Computed values

Y2SeS2 [C2/c]
functional: vdW-DF3-opt1
E_mix (ref. Y2Se3 and Y2S3, both C2/c): -5.002 meV atom⁻¹

Y4Se5S [P-1]
functional: HSE06
remark: doubtful: it includes the strain energy of another functional's geometry
E_mix (ref. Y2Se3 and Y2S3, both C2/c): 10.68 meV atom⁻¹